DFT results

Ag7Zn2 in P-62m by r2SCAN -> minimum silver–zinc bond distance d_min 2.67 Å, NN Ag–Ag separation 2.81 Å